Computed values

Q: What does HSEsol give for NbNi2 (No. 227)?
A: The lowest ω_opt(Γ) (< 0 if imaginary) is 52.30 cm-1.